MgIn2SnAs4 in No. 121 by Boltzmann equation in r2SCAN+rVV10 => share of the lattice thermal conductivity that is tunnelling between modes at 300 K by the Boltzmann equation in r2SCAN 0.67 %, ratio of the best direction's lattice thermal conductivity to the worst's at 300 K by the Boltzmann equation in r2SCAN 1.01, lattice thermal conductivity in its worst direction at 300 K by the Boltzmann equation in r2SCAN 12.52 W/(m K), mean width of the phonons, as a share of their frequency, at 300 K by the Boltzmann equation in r2SCAN 0.86 %, mean lattice thermal conductivity at 300 K by the Boltzmann equation in r2SCAN 12.61 W/(m K)
foordite (SnNb2O6) by Boltzmann equation in r2SCAN => share of the lattice thermal conductivity that is tunnelling between modes at 300 K by the Boltzmann equation in r2SCAN 23.71 %, ratio of the best direction's lattice thermal conductivity to the worst's at 300 K by the Boltzmann equation in r2SCAN 1.71, lattice thermal conductivity in r2SCAN at 300 K in the worst direction 1.86 W/(m K), mean width of the phonons, as a share of their frequency, at 300 K by the Boltzmann equation in r2SCAN 4.02 %, mean lattice thermal conductivity at 300 K by the Boltzmann equation in r2SCAN 2.46 W/(m K)
InSnO3 in No. 162 by Boltzmann equation in r2SCAN => share of the lattice thermal conductivity that is tunnelling between modes at 300 K by the Boltzmann equation in r2SCAN 1.11 %, ratio of the best direction's lattice thermal conductivity to the worst's at 300 K by the Boltzmann equation in r2SCAN 2.49, lattice thermal conductivity in r2SCAN at 300 K in the worst direction 9.90 W/(m K), mean width of the phonons, as a share of their frequency, at 300 K by the Boltzmann equation in r2SCAN 0.94 %, mean lattice thermal conductivity at 300 K by the Boltzmann equation in r2SCAN 19.84 W/(m K)
AlTe in No. 194 by Boltzmann equation in r2SCAN+rVV10 => share of the lattice thermal conductivity that is tunnelling between modes at 300 K by the Boltzmann equation in r2SCAN 0.27 %, ratio of the best direction's lattice thermal conductivity to the worst's at 300 K by the Boltzmann equation in r2SCAN 13.74, lattice thermal conductivity in its worst direction at 300 K by the Boltzmann equation in r2SCAN 1.77 W/(m K), mean width of the phonons, as a share of their frequency, at 300 K by the Boltzmann equation in r2SCAN 0.51 %, mean lattice thermal conductivity in r2SCAN with dispersion forces at 300 K 16.8 W/(m K)
ordered InAs0.25P0.75 in No. 38 by Boltzmann equation in r2SCAN => share of the lattice thermal conductivity that is tunnelling between modes at 300 K by the Boltzmann equation in r2SCAN 0.21 %, ratio of the best direction's lattice thermal conductivity to the worst's at 300 K by the Boltzmann equation in r2SCAN 1.15, lattice thermal conductivity in its worst direction at 300 K by the Boltzmann equation in r2SCAN 32.86 W/(m K), mean width of the phonons, as a share of their frequency, at 300 K by the Boltzmann equation in r2SCAN 0.61 %, mean lattice thermal conductivity at 300 K by the Boltzmann equation in r2SCAN 35.27 W/(m K)
LaSc3Te6 in No. 11 by Boltzmann equation in r2SCAN => share of the lattice thermal conductivity that is tunnelling between modes at 300 K by the Boltzmann equation in r2SCAN 12.95 %, ratio of the best direction's lattice thermal conductivity to the worst's at 300 K by the Boltzmann equation in r2SCAN 2.37, lattice thermal conductivity in its worst direction at 300 K by the Boltzmann equation in r2SCAN 0.96 W/(m K), mean width of the phonons, as a share of their frequency, at 300 K by the Boltzmann equation in r2SCAN 2.06 %, mean lattice thermal conductivity in r2SCAN at 300 K 1.55 W/(m K)
PbCu2CdTe3Se in Cm by Boltzmann equation in r2SCAN+rVV10 => share of the lattice thermal conductivity that is tunnelling between modes at 300 K by the Boltzmann equation in r2SCAN 2.70 %, mean width of the phonons, as a share of their frequency, in r2SCAN with dispersion forces at 300 K 2.6 %
Si2BP in No. 122 by Boltzmann equation in r2SCAN => share of the lattice thermal conductivity that is tunnelling between modes at 300 K by the Boltzmann equation in r2SCAN 0.29 %, ratio of the best direction's lattice thermal conductivity to the worst's at 300 K by the Boltzmann equation in r2SCAN 1.02, lattice thermal conductivity in its worst direction at 300 K by the Boltzmann equation in r2SCAN 161.65 W/(m K), mean width of the phonons, as a share of their frequency, at 300 K by the Boltzmann equation in r2SCAN 0.19 %, mean lattice thermal conductivity at 300 K by the Boltzmann equation in r2SCAN 162.63 W/(m K)
Mg2TeSe in R3m by Boltzmann equation in r2SCAN => share of the lattice thermal conductivity that is tunnelling between modes at 300 K by the Boltzmann equation in r2SCAN 0.46 %, ratio of the best direction's lattice thermal conductivity to the worst's at 300 K by the Boltzmann equation in r2SCAN 1.24, lattice thermal conductivity in its worst direction at 300 K by the Boltzmann equation in r2SCAN 11.33 W/(m K), mean width of the phonons, as a share of their frequency, at 300 K by the Boltzmann equation in r2SCAN 0.83 %, mean lattice thermal conductivity at 300 K by the Boltzmann equation in r2SCAN 13.18 W/(m K)
half-Heusler LiAlSi by Boltzmann equation in r2SCAN => share of the lattice thermal conductivity that is tunnelling between modes at 300 K by the Boltzmann equation in r2SCAN 0.62 %, ratio of the best direction's lattice thermal conductivity to the worst's at 300 K by the Boltzmann equation in r2SCAN 1.00, lattice thermal conductivity in its worst direction at 300 K by the Boltzmann equation in r2SCAN 21.00 W/(m K), mean width of the phonons, as a share of their frequency, at 300 K by the Boltzmann equation in r2SCAN 0.71 %, mean lattice thermal conductivity at 300 K by the Boltzmann equation in r2SCAN 21.00 W/(m K)
Mg2CdZn2Te5 in No. 119 by Boltzmann equation in r2SCAN+rVV10 => share of the lattice thermal conductivity that is tunnelling between modes at 300 K by the Boltzmann equation in r2SCAN 2.10 %, ratio of the lattice thermal conductivity in r2SCAN with dispersion forces at 300 K in the best direction to that in the worst 1.71, lattice thermal conductivity in r2SCAN with dispersion forces at 300 K in the worst direction 3.79 W/(m K), mean width of the phonons, as a share of their frequency, in r2SCAN with dispersion forces at 300 K 1.2 %, mean lattice thermal conductivity at 300 K by the Boltzmann equation in r2SCAN 5.57 W/(m K)
gamma-Sr2GeSe4 by Boltzmann equation in r2SCAN => share of the lattice thermal conductivity that is tunnelling between modes at 300 K by the Boltzmann equation in r2SCAN 36.82 %, ratio of the best direction's lattice thermal conductivity to the worst's at 300 K by the Boltzmann equation in r2SCAN 1.15, lattice thermal conductivity in its worst direction at 300 K by the Boltzmann equation in r2SCAN 0.45 W/(m K), mean width of the phonons, as a share of their frequency, at 300 K by the Boltzmann equation in r2SCAN 5.36 %, mean lattice thermal conductivity in r2SCAN at 300 K 0.48 W/(m K)
Ca2ZrTiSi2O10 in No. 2 by Boltzmann equation in r2SCAN => share of the lattice thermal conductivity that is tunnelling between modes at 300 K by the Boltzmann equation in r2SCAN 18.20 %, ratio of the best direction's lattice thermal conductivity to the worst's at 300 K by the Boltzmann equation in r2SCAN 1.45, lattice thermal conductivity in its worst direction at 300 K by the Boltzmann equation in r2SCAN 2.60 W/(m K), mean width of the phonons, as a share of their frequency, at 300 K by the Boltzmann equation in r2SCAN 3.06 %, mean lattice thermal conductivity in r2SCAN at 300 K 3.29 W/(m K)
PdGa2 in Fm-3m by Boltzmann equation in r2SCAN => share of the lattice thermal conductivity that is tunnelling between modes at 300 K by the Boltzmann equation in r2SCAN 8.41 %, mean width of the phonons, as a share of their frequency, at 300 K by the Boltzmann equation in r2SCAN 5.26 %
Sr2PCl in No. 166 by Boltzmann equation in r2SCAN+rVV10 => share of the lattice thermal conductivity that is tunnelling between modes at 300 K by the Boltzmann equation in r2SCAN 2.83 %, ratio of the lattice thermal conductivity in r2SCAN with dispersion forces at 300 K in the best direction to that in the worst 2.11, lattice thermal conductivity in r2SCAN with dispersion forces at 300 K in the worst direction 1.57 W/(m K), mean width of the phonons, as a share of their frequency, in r2SCAN with dispersion forces at 300 K 2.4 %, mean lattice thermal conductivity at 300 K by the Boltzmann equation in r2SCAN 2.74 W/(m K)
SrYScTe4 in P2/m by Boltzmann equation in r2SCAN => share of the lattice thermal conductivity that is tunnelling between modes at 300 K by the Boltzmann equation in r2SCAN 3.88 %, ratio of the best direction's lattice thermal conductivity to the worst's at 300 K by the Boltzmann equation in r2SCAN 1.96, lattice thermal conductivity in its worst direction at 300 K by the Boltzmann equation in r2SCAN 1.69 W/(m K), mean width of the phonons, as a share of their frequency, at 300 K by the Boltzmann equation in r2SCAN 1.74 %, mean lattice thermal conductivity in r2SCAN at 300 K 2.73 W/(m K)
MgCdSi2P4 in No. 82 by Boltzmann equation in r2SCAN+rVV10 => share of the lattice thermal conductivity that is tunnelling between modes at 300 K by the Boltzmann equation in r2SCAN 0.74 %, ratio of the best direction's lattice thermal conductivity to the worst's at 300 K by the Boltzmann equation in r2SCAN 1.13, lattice thermal conductivity in its worst direction at 300 K by the Boltzmann equation in r2SCAN 12.42 W/(m K), mean width of the phonons, as a share of their frequency, at 300 K by the Boltzmann equation in r2SCAN 0.74 %, mean lattice thermal conductivity in r2SCAN with dispersion forces at 300 K 13.47 W/(m K)
Mg2InSbN4 in No. 31 by Boltzmann equation in r2SCAN => share of the lattice thermal conductivity that is tunnelling between modes at 300 K by the Boltzmann equation in r2SCAN 0.24 %, ratio of the best direction's lattice thermal conductivity to the worst's at 300 K by the Boltzmann equation in r2SCAN 1.64, lattice thermal conductivity in its worst direction at 300 K by the Boltzmann equation in r2SCAN 37.26 W/(m K), mean width of the phonons, as a share of their frequency, at 300 K by the Boltzmann equation in r2SCAN 0.42 %, mean lattice thermal conductivity in r2SCAN at 300 K 48.8 W/(m K)
4H-ZnS by Boltzmann equation in r2SCAN => share of the lattice thermal conductivity that is tunnelling between modes at 300 K by the Boltzmann equation in r2SCAN 0.52 %, ratio of the best direction's lattice thermal conductivity to the worst's at 300 K by the Boltzmann equation in r2SCAN 1.04, lattice thermal conductivity in its worst direction at 300 K by the Boltzmann equation in r2SCAN 30.18 W/(m K), mean width of the phonons, as a share of their frequency, at 300 K by the Boltzmann equation in r2SCAN 1.83 %, mean lattice thermal conductivity at 300 K by the Boltzmann equation in r2SCAN 30.96 W/(m K), mean lattice thermal conductivity in r2SCAN at 300 K in grains of 20 nm 3.87 W/(m K) [experimental value: ZnS (cubic, F-43m): thermal conductivity = 0.27 W/(cm K) (300 K)]
WTe2 in No. 160 by Boltzmann equation in r2SCAN+rVV10 (remark: relaxed again to a volume 12% larger than its try's) => share of the lattice thermal conductivity that is tunnelling between modes at 300 K by the Boltzmann equation in r2SCAN 0.07 %, ratio of the best direction's lattice thermal conductivity to the worst's at 300 K by the Boltzmann equation in r2SCAN 14.00, lattice thermal conductivity in its worst direction at 300 K by the Boltzmann equation in r2SCAN 1.95 W/(m K), mean width of the phonons, as a share of their frequency, at 300 K by the Boltzmann equation in r2SCAN 0.35 %, mean lattice thermal conductivity at 300 K by the Boltzmann equation in r2SCAN 18.87 W/(m K)
GaGe2As in No. 122 by Boltzmann equation in r2SCAN+rVV10 => share of the lattice thermal conductivity that is tunnelling between modes at 300 K by the Boltzmann equation in r2SCAN 1.10 %, ratio of the best direction's lattice thermal conductivity to the worst's at 300 K by the Boltzmann equation in r2SCAN 1.12, lattice thermal conductivity in its worst direction at 300 K by the Boltzmann equation in r2SCAN 24.94 W/(m K), mean width of the phonons, as a share of their frequency, at 300 K by the Boltzmann equation in r2SCAN 0.60 %, mean lattice thermal conductivity in r2SCAN with dispersion forces at 300 K 27.0 W/(m K)
Rb2InGe4As7 in Cm by Boltzmann equation in r2SCAN+rVV10 => share of the lattice thermal conductivity that is tunnelling between modes at 300 K by the Boltzmann equation in r2SCAN 4.00 %, mean width of the phonons, as a share of their frequency, in r2SCAN with dispersion forces at 300 K 1.3 %
InV2O5 in No. 63 by Boltzmann equation in r2SCAN => share of the lattice thermal conductivity that is tunnelling between modes at 300 K by the Boltzmann equation in r2SCAN 10.76 %, mean width of the phonons, as a share of their frequency, in r2SCAN at 300 K 3.5 %
Al2Ge2O7 in No. 15 by Boltzmann equation in r2SCAN => share of the lattice thermal conductivity that is tunnelling between modes at 300 K by the Boltzmann equation in r2SCAN 5.00 %, ratio of the best direction's lattice thermal conductivity to the worst's at 300 K by the Boltzmann equation in r2SCAN 1.07, lattice thermal conductivity in its worst direction at 300 K by the Boltzmann equation in r2SCAN 11.63 W/(m K), mean width of the phonons, as a share of their frequency, at 300 K by the Boltzmann equation in r2SCAN 1.30 %, mean lattice thermal conductivity at 300 K by the Boltzmann equation in r2SCAN 12.09 W/(m K)